At the level of a mean-field microkinetic model on optB88-vdW//rev-vdW-DF2 (worse than guessing on published processes), [RhCl(CO)₂]2 + HI + H₂ thermal ALD of Rh on an Rh(111) substrate, reactants dosed in the order listed (doses: 10 Pa for 2 s then 100 Pa for 10 s then 100 Pa for 10 s, with 5 s purges) (remark: this model missed its lab check; the model has no sink for the precursor's carbon, so any that stays limits growth; self-limited growth) shows a net Rh atom uptake per ALD cycle at 100 °C of 0.58 atoms/nm².